Within r²SCAN-D4//ωB97X-D3(BJ), the gas-phase dissociative electron attachment e⁻ + Mg(CF3)Cl → MgCl + CF3⁻ (remark: not checked against measurements) is found to have a thermodynamic threshold energy at 0 K of 0.98 eV.

A Ga atom (with a share of the trapped electrons; neighbours O at 1.85, 1.87 and 1.93 Å; nearest metal Ga at 2.38 Å; 4.27 Å from the defect) at interstitial H (charge -1; as a hydroxyl; nearest metals Ga at 2.2 Å, Ga at 2.4 Å, Zn at 2.4 Å, Zn at 2.6 Å and Zn at 2.7 Å) in amorphous GaZnO_x (Ga/Zn = 1/1) was studied in LAK ΔSCF on r²SCAN geometries (remark: not checked against measurements; a learned potential made the glass; metals trap two of the electrons, and in HSE06 such forms are almost never as stable as charge +1; includes a lasting rearrangement of the glass; without the cell's charged background, about 0.2 eV higher per unit of positive charge), where its EB(Ga 2p) − ⟨EB(Ga 2p, defect-free film)⟩ equals -0.33 eV.

An O atom (bonded to 3 In; to 4 In without the defect; 2.58 Å from the defect) at an O vacancy holding one H (charge +1; as H on metal; the missing O was bonded to 4 In; nearest metals In at 2.2 Å, In at 2.3 Å, In at 2.4 Å, In at 2.5 Å and In at 3.7 Å) in amorphous InGaO_x (In/Ga = 1/1) was studied in HSE06 on r²SCAN geometries (remark: such values missed their lab check; a learned potential made the glass), where its ¹⁷O quadrupolar coupling constant C_Q equals 3.76 MHz.

Within r²SCAN+rVV10, zinc-blende Al0.75Sc0.25N doped with 6.25% Mg on the cation sublattice and compensated by 2.08% vacancies on the N sublattice (fully relaxed, single Al33Sc12Mg3N47 SQS) is found to have a CN_eff(N) of 3.9 and a mean bond length of nitrogen atoms of 1.939 Å.

Within rev-vdW-DF2//r²SCAN+rVV10, the HBr/Si0.5Ge0.5(100) adsorption system, clean p(2×2) substrate with buckled dimers (associative (non-dissociative) adsorption at 0.82 nm⁻²) (remark: the same calculation in r2SCAN+rVV10 missed its lab check; one random arrangement of the alloy; at best metastable, as a reacted form is lower in r2SCAN+rVV10) is found to have an adsorbate binding energy Eb (more negative = stronger binding) of -0.34 eV.

the gas-phase release of a singly charged fluorine cation from SiF2(NCO)⁺ to form SiF(NCO) was studied in ωB97M-V//ωB97X-D3(BJ) (remark: not checked against measurements), where its energy change on dissociation at 0 K equals 13.75 eV.

Within optB88-vdW//PBE0-D3(BJ), the gas-phase reaction Ru(Me-amd)2(CO)2 → Ru(Me-amd)(CH3)(CO)2 + CH3NCNCH3 (Me-amd: N,N'-dimethylacetamidinate) (remark: not checked against measurements) is found to have an enthalpy of reaction at 298 K of 193.8 kJ/mol.

The band of the bend of OH bonded to two Hf (the higher in wavenumber of 2 such; 2 modes per cell) at the reacting site before the step O-H* + Hf(OMe)4 → O-Hf(OMe)3* + MeOH on hydroxylated (-111)-oriented monoclinic HfO2 surface with 2.3 × 10¹⁴ terminal and 2.3 × 10¹⁴ bridging OH per cm² (simulation cell of 1.3 nm²) was studied in r²SCAN+rVV10 (remark: not checked against measurements), where its absolute IR intensity A per cell (E-field perpendicular to the surface) equals 2.0 km/mol.

wz-GaN:Mg,W with 25% Mg and 8.33% W as percentages of all cation sites (fully relaxed, single Ga32Mg12W4N48 SQS) was studied in HSE06 (remark: not checked against measurements), where its cell length a equals 3.260 Å and its c lattice parameter equals 5.222 Å.

A Mo atom (in Cl4MoO; bonded to O and 4 Cl, and to O of the surface) of reacted MoOCl4 (inserted into a surface Si-O bond) on dried amorphous SiO2, with strained, exposed Si and 1.4 free OH per nm² (coverage 0.69 per nm²) was studied in r²SCAN+rVV10 (remark: one small patch, and a learned potential made the glass; the surface is metastable, as it has a lower form; other products may be lower), where its Mo–O bond length equals 1.85 Å, its shortest Mo-Cl bond distance equals 2.28 Å, its distance from Mo to its farthest bonded Cl neighbor equals 2.36 Å, its interatomic distance of the Mo-O bond (adsorbate to substrate) equals 1.85 Å and its Δz above the uppermost heavy atom of the adsorbate-free surface equals 1.3 Å.

SiMe3Cl adsorbed on W(110), with half a layer of O in threefold hollows (2×1) (coverage 0.88 per nm², reacted: split into SiC3H9 (on O) and Cl (on W), 1 Si-Cl bond opened) was studied in rev-vdW-DF2 (remark: not checked against measurements; other products may be lower), where its reaction energy for chemisorption from the gas, with reaction at the surface (negative = exothermic) equals -1.55 eV.

Within transition-state theory on PBEsol with r²SCAN+rVV10's prefactor, a single Co atom adsorbed on Ru(0001) at a biaxial strain of −3% (remark: not checked against measurements) is found to have a site-to-site jump frequency per path along the easiest direction at 25 °C of 1e+08 s⁻¹, a site-to-site jump frequency per path along the easiest direction at 100 °C of 7.8e+08 s⁻¹, a site-to-site jump frequency per path along the easiest direction at 250 °C of 7.8e+09 s⁻¹ and a site-to-site jump frequency per path along the easiest direction at 400 °C of 2.8e+10 s⁻¹.

Within r²SCAN+rVV10, a surface Si atom (bonded to 3 Si, and to C of the adsorbate; 1.9 Å below the adsorbate-free surface's top heavy atom) beside reacted HfCp2Me2 (split into C11H13ClHf (with Cl from the slab, with no bond to the surface) and CH3 (on Si)) on chlorine-passivated Si(100)-2×1 surface with a single Cl on every dimer atom (adsorbate coverage of 0.85 per nm²) (remark: other products may be lower) is found to have a shortest Si–Si bond length of 2.36 Å, a longest Si-Si bond distance of 2.42 Å and a bond length between surface Si and adsorbate C of 1.87 Å.

Within LC-ωPBE-D3(BJ)/SMD//B3LYP-D4, the aqueous Si(OSiH3)(OH)2-OSiH3 + NH3 reaction (Si–O cleavage, SiO2 cluster model) (3 added explicit waters, c(etchant) = 1 mol/L, along the associative path) (remark: this method missed its lab check) is found to have a Gibbs free energy of the reactant complex relative to the separated reactants at 25 °C of 11.9 kJ/mol, a ΔG‡(TS1) vs. separated reactants (Si–N formation, 25 °C) of 59.3 kJ/mol, a G(first intermediate, adduct) − G(separated reactants) at 25 °C of 43.5 kJ/mol, a Gibbs free energy change ΔG on going from the separated reactants to the second TS (Si–O bond formation) at 25 °C of 86.8 kJ/mol, a free energy of intermediate 2 (an adduct) with respect to the isolated reactants at 25 °C of 81.8 kJ/mol and a Gibbs free energy of TS3 (3 H transfers) relative to the separated reactants at 25 °C of 116.9 kJ/mol.

the gas-phase ion-pair formation e⁻ + MoMeCl5 → MoMeCl4⁺ (rearranged) + Cl⁻ + e⁻ was studied in ωB97M-V//ωB97X-D3(BJ) (remark: not checked against measurements; far from the other functionals), where its thermodynamic threshold energy at 0 K equals 5.46 eV.

A vacancy–oxygen defect pair (VN–ON) in AlN (charge +1, spin 1/2, about Cs symmetry, nucleus: Al with 3 N at 1.88 to 1.92 Å, 2.92 Å from the atom with the most spin) was studied in HSE06 (remark: the isotropic part lacks core polarization), where its ²⁷Al isotropic hyperfine coupling constant equals 32.1 MHz and its ²⁷Al anisotropic hyperfine constant b (A∥ = a + 2b) equals 8.43 MHz.

Within B3LYP-D4/C-PCM, the second intermediate in the aqueous cleavage of the Si-Si bond of Si(OH)3-SiH2OH (a cluster model of silicon) by OH⁻ (3 further explicit waters, etchant at 1 mol/L, associative path; at this point: with the bond broken and a new group on the center) is found to have a Si–Si distance to the leaving group of 4.557 Å.

Within r2SCAN, an In atom (bonded to 5 O; 3.21 Å from the defect) at interstitial H (charge -1; as H on metal; nearest metals Zn at 1.7 Å, In at 2.0 Å, Ga at 2.5 Å, Zn at 3.0 Å and In at 3.1 Å) in amorphous mixed oxide of indium, gallium and zinc in the atomic proportions 4:2:3 (remark: such values missed their lab check, which had only other elements; a learned potential made the glass; usually not the lowest form at this charge; includes a lasting rearrangement of the glass) is found to have a ¹¹⁵In NMR quadrupolar coupling parameter C_Q of 273 MHz and an EFG asymmetry parameter η of 0.48.

Within HSE06 on r²SCAN geometries, an O atom (bonded to 2 In and 1 Ga; 3.18 Å from the defect) at an O vacancy (charge +2; the missing O was bonded to 1 In, 1 Ga and 2 Zn; nearest metals Zn at 2.0 Å, Zn at 2.3 Å, In at 2.6 Å, Ga at 2.9 Å and Ga at 3.2 Å) in amorphous mixed oxide of indium, gallium and zinc in the atomic proportions 5:1:3 (remark: such values missed their lab check; a learned potential made the glass; includes a lasting rearrangement of the glass) is found to have a ¹⁷O quadrupolar coupling constant C_Q of 4.13 MHz.

Within PBEsol, Y2Ni2Sn (space group Immm) (r2SCAN structure, axes a < b < c) is found to have an areal ballistic conductance for transport normal to the (001) plane of 0.506 ×10¹⁵ S/m², an areal ballistic conductance for transport normal to the (100) plane of 0.520 ×10¹⁵ S/m², an areal ballistic conductance for transport normal to the (010) plane of 0.436 ×10¹⁵ S/m², an areal ballistic conductance for transport normal to the (110) plane of 0.494 ×10¹⁵ S/m², an areal ballistic conductance for transport normal to the (101) plane of 0.530 ×10¹⁵ S/m² and an areal ballistic conductance for transport normal to the (011) plane of 0.459 ×10¹⁵ S/m².

Within transition-state theory on HSE06-D3(BJ)//r²SCAN+rVV10 (no better than guessing on published processes), the initial uptake of tetrakis(dimethylamido)hafnium after the inhibitor trimethoxy(propyl)silane (100 Pa; a layer with a one-molecule gap in each cell wherever it stays) on amorphous MoO3 surface (4.1 OH nm⁻²) representing the native oxide on Mo relative to the amorphous HfO2 surface (6.7 OH nm⁻²) (p_precursor = 10 Pa) (remark: r2SCAN+rVV10 missed its lab check on sticking probabilities; first steps on ideal surfaces, not a film's selectivity; one patch of a glass that a learned potential made; the limits are for a further step that takes 1 s or no time; this approach missed its lab check on selectivity; uptake on oxidised Mo is rough) is found to have a lower limit of log10(uptake rate on oxidized Mo / uptake rate on HfO2) at 150 °C of 4.8 and an upper limit of log10 of the uptake rate on oxidised Mo over that on HfO2 at 150 °C of 11.4.

the (011) wall between head-to-tail 90° domains in the polar o-phase (Pca21) of Hf0.5Zr0.5O2 (a twin that exchanges b and c, by the operation (-a,c,b), cations ordered in planes that alternate along a) was studied in r²SCAN+rVV10 (remark: not checked against measurements), where its domain wall energy per unit area equals 567.5 mJ/m², its Em of the whole wall for one step, with O retained in its cation tetrahedron equals 140.9 mJ/m², its lattice depinning field of a rigid domain wall at 0 K for the path keeping oxygen in its cation tetrahedron equals 14 MV/cm, its ΔP across the wall (O staying in its cation tetrahedron) equals 76.5 μC cm⁻² and its interfacial expansion normal to the DW equals 7 pm.

Sc on Y's site in cubic Y2O3 (space group Ia-3) (on the 8a site with 6 O neighbours at a mean 2.28 Å) was studied in DD-RSH-CAM (remark: this charge state isn't settled), where its nearest-neighbour Sc–O distance, charge state +2 equals 2.00 Å, its displacement of Sc from the lattice site in charge state +2 equals 0.34 Å, its nearest-neighbour Sc–O distance, charge state +1 equals 2.05 Å, its displacement of Sc from the lattice site in charge state +1 equals 0.15 Å, its nearest-neighbour Sc–O distance, charge state -2 equals 2.15 Å and its displacement of Sc from the lattice site in charge state -2 equals 0.23 Å.

Within rev-vdW-DF2, a parallel bilayer of MoSi2N4 midway between AbBcBbA BcCaCcB and AbBcBbA CaAbAaC stacking (registry given bottom first, anions in caps, symmetric dual-gate FET doping, electronic T = 300 K, frozen ions) (remark: not checked against measurements) is found to have an electronic free energy relative to AbBcBbA BcCaCcB stacking with 3×10¹³ holes per cm² of 11.49 meV per unit cell, an electronic free energy relative to AbBcBbA BcCaCcB stacking with 1×10¹³ holes per cm² of 11.52 meV per unit cell, an electronic free energy relative to AbBcBbA BcCaCcB stacking with 0.3×10¹³ holes per cm² of 11.45 meV per unit cell, an electronic free energy relative to AbBcBbA BcCaCcB stacking with no carriers of 11.38 meV per unit cell, an electronic free energy relative to AbBcBbA BcCaCcB stacking with 0.3×10¹³ electrons per cm² of 11.45 meV per unit cell and an electronic free energy relative to AbBcBbA BcCaCcB stacking with 1×10¹³ electrons per cm² of 11.49 meV per unit cell.

Bi2AuLa (space group P4/nmm) (r2SCAN-optimized geometry) was studied in r²SCAN with spin–orbit coupling + Boltzmann transport with a constant mean free path (remark: not checked against measurements; without dispersion, so weakly bound layers or chains may lie too far apart), where its three-axis average of the transverse orbital MR at a field-mean free path product of 100 T nm equals 3.1 %, its three-axis average of the transverse orbital MR at a field-mean free path product of 1000 T nm equals 76 %, its three-axis-averaged longitudinal orbital magnetoresistance at Bλ = 100 T·nm equals 1.3 % and its three-axis-averaged longitudinal orbital magnetoresistance at Bλ = 1000 T·nm equals 24 %.

the gas-phase reaction SiH(CH3)3 → Si(CH3)2 + CH4 was studied in rev-vdW-DF2//PBE0-D3(BJ) (remark: not checked against measurements), where its enthalpy of reaction at 298 K equals 210.0 kJ/mol.

Within r²SCAN + Boltzmann transport with a constant mean free path, CaPd5 (space group P6/mmm) (r2SCAN structure) (remark: not checked against measurements) is found to have a three-axis average of the transverse orbital MR at a field-mean free path product of 100 T nm of 2.1 %, a three-axis average of the transverse orbital MR at a field-mean free path product of 1000 T nm of 45 %, a three-axis-averaged longitudinal orbital magnetoresistance at Bλ = 100 T·nm of 1.0 % and a three-axis-averaged longitudinal orbital magnetoresistance at Bλ = 1000 T·nm of 18 %.

Within rev-vdW-DF2, the reaction AlH2(MeCp)* → AlH2* + (MeCp)* on Al/Sc-terminated Al3Sc(111) (remark: this method missed its lab check; DFT didn't follow the whole path) is found to have an ETS − EIS, with the adsorbed reactant as initial state of 0.25 eV and an ETS relative to the gas-phase reactant of -1.56 eV.

Within r²SCAN-D4//ωB97X-D3(BJ), the gas-phase dissociative electron attachment e⁻ + BH2(OEt) → BH(OEt) + H⁻ (remark: not checked against measurements) is found to have a thermodynamic threshold energy at 0 K of 3.53 eV.

Within rev-vdW-DF2, Cu(dmap)2 adsorbed on Al-terminated θ-CuAl2(001) precovered with 1.1 dmap per nm² (1.83 nm² cell, dmap: 1-dimethylamino-2-propoxide) (remark: the surface itself rearranges) is found to have a minimum adsorbate–surface Cu–Al distance of 2.31 Å, a minimum adsorbate–surface O–Al distance of 1.84 Å, a minimum adsorbate–surface N–Al distance of 2.27 Å, a longest intra-adsorbate C-C bond length of 1.54 Å, a r_max(Cu–O), adsorbate-internal bonds of 2.21 Å and a C–O bond length in the adsorbate of 1.41 Å.

Within rev-vdW-DF2 on r²SCAN+rVV10 geometries, the reaction Si-CH3 + H2O → Si-OH + CH4 of one molecule with one Si-CH3 bond in organosilicate glass (SiCOH) with one methyl group to three Si (modelled as Si30C10O55H30) (at one 1.83 Å bond picked as typical, with the attacked Si bonded to O at 1.61, O at 1.63, O at 1.65 and C at 1.83 Å, and the leaving C to 3 H and 1 Si at angles of 110°, 111° and 112° to the bond) (remark: barely checked against measurements; the glass is a bond-switching model; probably about 0.2 eV too low, to judge by coupled cluster on molecules) is found to have a TS energy (relative to the isolated molecule and bare glass) of 1.82 eV and an activation energy relative to the molecule's lowest-energy state next to the bond of 2.24 eV.

Within PBEsol, the Σ11 [1-10] (441)_1/(-2-25)_2 asymmetric tilt boundary in an fcc Cu bicrystal (remark: the same calculation in r2SCAN missed its lab check; a lower structure may exist; may depend on the cell's size) is found to have a specific grain boundary energy of 0.758 J m⁻².